First-principles data

At the DFT (r2SCAN) level, Ag substituting for Al at the Σ5 (310)[001] symmetric tilt grain boundary in CsCl-type NiAl (substituting for Al 1.9 Å from the boundary plane, one solute atom per 0.78 nm²) (remark: not checked against measurements) shows a segregation energy from a substitutional site in bulk NiAl (negative if bound) of -0.26 eV.
According to RPBE, substitutional Cl on the Al site at the NiAl(110)/Ru(0001) coincidence interface (one solute atom per 0.93 nm², matched at 8:15 surface cells, rotated by 30°, Ru strained by -0.2% and -2.2%) (remark: not checked against measurements; an idealized interface, with no sites tried inside the Ru) has a segregation energy from a substitutional site in bulk NiAl (negative if bound) (most stable site) of -0.63 eV.
At the DFT-PBEsol level, Ni substituting for Al at the metastable form of the coincidence interface of NiAl(110) with N-terminated wurtzite AlN(000-1) (one antisite atom per 0.93 nm², matched at 8:11 surface cells, rotated by 12.4°, AlN strained by 3.7% and -2.7%) (remark: not checked against measurements; an idealized interface, with no sites tried inside the AlN; the clean interface may be only metastable) shows a segregation energy from a substitutional site in bulk NiAl (negative if bound) (most stable site) of -0.51 eV.
At the RPBE level, Cl substituting for Al at the coincidence interface of NiAl(110) with Ta-terminated WC-type TaN(0001) (one solute atom per 1.51 nm², matched at 13:20 surface cells, rotated by 16.1°, TaN strained by 1.5% and -0.6%) (remark: not checked against measurements; an idealized interface, with no sites tried inside the TaN; the solute relaxes over 1 Å off that site) shows a segregation energy from a substitutional site in bulk NiAl (negative if bound) (most stable site) of -1.69 eV.
At the DFT-PBEsol level, Cu substituting for Al at the coincidence interface of NiAl(110) with O-terminated α-quartz SiO2(0001) (one solute atom per 1.74 nm², matched at 15:8 surface cells, rotated by 30°, SiO2 strained by 2.9% and 0.8%) (remark: not checked against measurements; an idealized interface, with no sites tried inside the SiO2; the partner has distorted) shows a segregation energy from a substitutional site in bulk NiAl (negative if bound) (most stable site) of -0.11 eV.
At the DFT (r2SCAN) level, P substituting for Ni at the coincidence interface of NiAl(110) with Si-terminated 3C-SiC(111) (substituting on the most open Ni site, one solute atom per 1.16 nm², matched at 10:14 surface cells, rotated by 10.9°, SiC strained by 1.4% and -0.6%) (remark: not checked against measurements; an idealized interface, with no sites tried inside the SiC) shows a segregation energy from a substitutional site in bulk NiAl (negative if bound) of -1.01 eV.